formula & symmetry & case & functional & remark & result \\
\hline
clean Ru(0001) & - & band of the in-plane vibration of H bonded to three Ru (the lower in wavenumber of 2 such; one mode per cell) at the reacting site before the step OMe* + H* → MeOH (earlier: MeOH dissociates at a bond to H), 1.0 nm² supercell & r²SCAN+rVV10 & such values missed their lab check in r2SCAN+rVV10 & harmonic wavenumber 767 cm-1; harmonic wavenumber with D in place of H 543 cm-1 \\
β-Si3N4(0001) with 6.0 NH2 and 6.0 NH per nm² & - & band of the rock of NH2 bonded to Si (one mode per cell) at the reacting site after the step N-H* + SiMe2(NMe2)2 → N-SiMe(NMe2)2* + CH4, 1.5 nm² cell & r²SCAN+rVV10 & such values missed their lab check in r2SCAN+rVV10; the product may have lower forms & harmonic wavenumber 927 cm-1; harmonic wavenumber with D in place of H 736 cm-1 \\
pristine m-HfO$_{2}$($\bar{1}$11) surface & - & band of the umbrella of CH3 bonded to N (mixed with the antisymmetric deformation of CH3 bonded to N; 2 modes per cell) at the reacting site after the step SiMe3(NMe2) → SiMe3* + NMe2*, 1.3 nm² supercell & rev-vdW-DF2 & such values missed their lab check in r2SCAN+rVV10; the product may have lower forms & harmonic wavenumber (intensity-weighted mean) 1394 cm-1 \\
Ge(100)-(2×1) with 0.5 ML OH and 0.5 ML H (one of each on every dimer, OH all on one side of the row) & - & band of the Ge-O stretch of OH bonded to Ge (one mode per cell) at the reacting site before the step O-H* + MoO2Cl2 → O-MoO2Cl* + HCl, 1.3 nm² supercell & r²SCAN+rVV10 & - & harmonic wavenumber 649 cm-1; harmonic wavenumber with D in place of H 636 cm-1 \\
gaseous GeOBr2 & - & name: dibromooxogermanium & ωB97X-D3(BJ) & - & harmonic wavenumber (mode 1 of 6 in ascending order) 106 cm-1; harmonic wavenumber (mode 2 of 6 in ascending order) 175 cm-1; harmonic wavenumber (mode 3 of 6 in ascending order) 196 cm-1; harmonic wavenumber (mode 4 of 6 in ascending order) 308 cm-1; harmonic wavenumber (mode 5 of 6 in ascending order) 359 cm-1; harmonic wavenumber (mode 6 of 6 in ascending order) 1019 cm-1 \\
H-terminated Si(110) (apart from the reaction site) & - & band of the bend of SiH bonded to three Si (2 modes per cell) at the reacting site after the step SiH3* → SiH* + H2(g) (at two bonded surface atoms (Si-SiH3 and Si-H)), 1.3 nm² supercell & r²SCAN+rVV10 & the product may have lower forms & harmonic wavenumber (intensity-weighted mean) 630 cm-1; harmonic wavenumber with D in place of H 469 cm-1 \\
amorphous SiO2 with 4.1 OH per nm² & - & band of the bend of CH bonded to two C and Hf (the 2nd highest in wavenumber of 6 such; one mode per cell) at the reacting site after the step O-H* + O-Hf(C5H5)(NMe2)2* → (O)2Hf(C5H5)(NMe2)* + HNMe2 (earlier: HfCp(NMe2)3 binds at O-H and loses NMe2 as HNMe2), 1.5 nm² cell & r²SCAN+rVV10 & such values missed their lab check in r2SCAN+rVV10; one small patch, and a learned potential made the glass; the product may have lower forms & harmonic wavenumber 1282 cm-1; harmonic wavenumber with D in place of H 1006 cm-1 \\
wurtzite GaN & - & silicon atom occupying a gallium lattice site, charge +1, C3v symmetry, local vibrational mode: the 3rd highest of 5, mainly a stretch of N-Si & r2SCAN & may lie within the host's longitudinal optical band & harmonic wavenumber 764 cm-1; harmonic wavenumber (³⁰Si in place of ²⁸Si at the defect's Si) 760 cm-1; harmonic wavenumber (¹⁵N in place of ¹⁴N at an N 1.79 Å from the defect's Si) 751 cm-1 \\
clean AlAs(110) & - & band of the rock of CH3 bonded to C (the highest in wavenumber of 3 such; one mode per cell) at the reacting site after the step AsH2C(CH3)3(g) → AsHC(CH3)3* + H* (at two bonded surface atoms (bare Al and bare As)), 1.4 nm² cell & PBEsol & the product may have lower forms & harmonic wavenumber 1127 cm-1 \\
clean Si0.5Ge0.5(001)-2×1 & - & band of the bend of SiH bonded to two Ge and Si (2 modes per cell) at the reacting site after the step SiH4(g) → SiH3* + H* (at the two atoms of one dimer (bare Si and bare Si)), 2.5 nm² supercell & r²SCAN+rVV10 & the product may have lower forms & harmonic wavenumber (intensity-weighted mean) 612 cm-1; harmonic wavenumber with D in place of H 460 cm-1 \\
gaseous BCl2Br⁺ & - & doublet, cation of: bromodichloroborane & ωB97X-D3(BJ) & - & harmonic wavenumber (mode 1 of 6 in ascending order) 151 cm-1; harmonic wavenumber (mode 2 of 6 in ascending order) 203 cm-1; harmonic wavenumber (mode 3 of 6 in ascending order) 374 cm-1; harmonic wavenumber (mode 4 of 6 in ascending order) 402 cm-1; harmonic wavenumber (mode 5 of 6 in ascending order) 701 cm-1; harmonic wavenumber (mode 6 of 6 in ascending order) 1150 cm-1 \\
monoclinic InGaZnO$_{4}$ & P2/m & tin atom occupying a gallium lattice site adjacent to an oxygen self-interstitial, Ga and Zn ordered in rows, charge -1, Cs symmetry, local vibrational mode: the highest of 2 found about its light atoms, mainly a stretch of Sn-O & RPBE at r²SCAN's lattice & its lab check passed, but had no case like this; further local modes may be missing & harmonic wavenumber 793 cm-1 \\
α-Al$_{2}$O$_{3}$ & R$\bar{3}$c & carbon atom occupying an aluminum lattice site adjacent to a fluorine atom occupying an oxygen lattice site, charge +2, C1 symmetry, local vibrational mode: the 3rd highest of 3, mostly of atoms other than the defect's C and F & RPBE at r²SCAN's lattice & its lab check passed, but had no case like this & harmonic wavenumber 1024 cm-1 \\
HfSiO4 & I41/amd & B on Si's site next to F on O's site, charge 0, Cs symmetry, local vibrational mode: the 3rd highest of 3, in a phonon gap & r2SCAN & its lab check passed, but had no case like this & harmonic wavenumber 723 cm-1; harmonic wavenumber (¹⁰B in place of ¹¹B at the defect's B) 740 cm-1; harmonic wavenumber (¹⁸O in place of ¹⁶O at an O 1.39 Å from the defect's B) 715 cm-1 \\
gaseous SiHClI⁻ & - & singlet, anion of: chloroiodosilyl radical & ωB97X-D3(BJ) & - & harmonic wavenumber (mode 1 of 6 in ascending order) 112 cm-1; harmonic wavenumber (mode 2 of 6 in ascending order) 285 cm-1; harmonic wavenumber (mode 3 of 6 in ascending order) 410 cm-1; harmonic wavenumber (mode 4 of 6 in ascending order) 694 cm-1; harmonic wavenumber (mode 5 of 6 in ascending order) 772 cm-1; harmonic wavenumber (mode 6 of 6 in ascending order) 2003 cm-1 \\
gaseous ZrF3⁺ & - & singlet, cation of: zirconium trifluoride & ωB97X-D3(BJ) & - & harmonic wavenumber (mode 1 of 6 in ascending order) 132 cm-1; harmonic wavenumber (mode 2 of 6 in ascending order) 177 cm-1; harmonic wavenumber (mode 3 of 6 in ascending order) 184 cm-1; harmonic wavenumber (mode 4 of 6 in ascending order) 763 cm-1; harmonic wavenumber (mode 5 of 6 in ascending order) 766 cm-1; harmonic wavenumber (mode 6 of 6 in ascending order) 767 cm-1 \\
2H-MoS$_{2}$ & P6$_{3}$/mmc & nitrogen atom occupying a sulfur lattice site adjacent to a tantalum atom occupying a molybdenum lattice site, 2H polytype, at the measured lattice, charge 0, Cs symmetry, local vibrational mode: the 3rd highest of 4 & r2SCAN & - & harmonic wavenumber 538 cm-1; harmonic wavenumber (¹⁵N in place of ¹⁴N at the defect's N) 521 cm-1 \\
HfZrO4 & Pc & N on O's site, polar orthorhombic phase, Hf and Zr in alternate (001) planes, charge +1, at a 3-fold site of O, C1 symmetry, local vibrational mode: the only one & r2SCAN & its lab check passed, but had no case like this; may lie within the host's longitudinal optical band & harmonic wavenumber 796 cm-1 \\
otherwise H-covered 4H-SiC(000-1) with bilayer steps & - & band of the umbrella of SiH3 bonded to Si (one mode per cell) at the reacting site after the step SiH4(g) → SiH3* + H* (at an atom of a step's edge and the lower terrace's nearest (bare Si and bare C); with very narrow terraces), 2.6 nm² supercell & PBEsol & the product may have lower forms & harmonic wavenumber 834 cm-1 \\
gaseous Ba(OH)⁻ & - & singlet, anion of: hydroxobarium & ωB97X-D3(BJ) & - & harmonic wavenumber (mode 1 of 4 in ascending order) 307 cm-1; harmonic wavenumber (mode 2 of 4 in ascending order) 316 cm-1; harmonic wavenumber (mode 3 of 4 in ascending order) 447 cm-1; harmonic wavenumber (mode 4 of 4 in ascending order) 3962 cm-1 \\
beta-Ga2O3 & C2/m & Be on Ga's site next to S on O's site, charge +3, at a 6-fold site of Ga and a 4-fold site of O, C1 but nearly Cs symmetry, local vibrational mode: the 3rd highest of 3 & PBEsol at r²SCAN's lattice & its lab check passed, but had no case like this; the structure may be metastable in r2SCAN; may lie within the host's longitudinal optical band & harmonic wavenumber 847 cm-1 \\
gaseous MoF2⁻ & - & sextet, anion of: molybdenum difluoride & ωB97X-D3(BJ) & a ground state's spin is unsure & harmonic wavenumber (mode 1 of 4 in ascending order) 91 cm-1; harmonic wavenumber (mode 2 of 4 in ascending order) 93 cm-1; harmonic wavenumber (mode 3 of 4 in ascending order) 456 cm-1; harmonic wavenumber (mode 4 of 4 in ascending order) 461 cm-1 \\
gaseous NbO2F & - & name: fluorodioxoniobium & ωB97X-D3(BJ) & - & harmonic wavenumber (mode 1 of 6 in ascending order) 162 cm-1; harmonic wavenumber (mode 2 of 6 in ascending order) 218 cm-1; harmonic wavenumber (mode 3 of 6 in ascending order) 342 cm-1; harmonic wavenumber (mode 4 of 6 in ascending order) 662 cm-1; harmonic wavenumber (mode 5 of 6 in ascending order) 1007 cm-1; harmonic wavenumber (mode 6 of 6 in ascending order) 1058 cm-1 \\
CaF2 & Fm-3m & O on F's site next to interstitial H, charge 0, C3v symmetry, local vibrational mode: the 2nd highest of 2, a bend or wag of H across its bond to O, 2-fold degenerate & HSE06 at r²SCAN's lattice & - & harmonic wavenumber 797 cm-1 \\